DFT results

Calculations on the (103) surface plane of LiSrIn4 [Immm, no. 71] with DFT (r2SCAN) yield a surface energy per unit area of 0.67 J m-2.